DFT results

| compound | case | theory | F_restoring on SiBr at t = 9.28 fs [eV/Å] | F_restoring on SiBr at t = 18.97 fs [eV/Å] | F_restoring on SiBr at t = 28.92 fs [eV/Å] | F_restoring on SiBr at t = 39.22 fs [eV/Å] | F_restoring on SiBr at t = 51.72 fs [eV/Å] | F_restoring on SiBr at t = 62.96 fs [eV/Å] |
|---|---|---|---|---|---|---|---|---|
| HBr-modified Si(100) (0.8 HBr nm⁻² added to the bare p(2×2) buckled-dimer surface) | recoil ejection of SiBr from the surface, 17.86 eV of recoil energy imparted along the outward normal to the entire SiBr moiety, attached via 3 Si–Si bonds with its Si lying 2.09 Å beneath the topmost atom, 1.18 nm² simulation cell, 0 K, single run | r²SCAN molecular dynamics | 3.34 | 4.47 | 3.26 | 2.15 | 1.87 | 1.88 |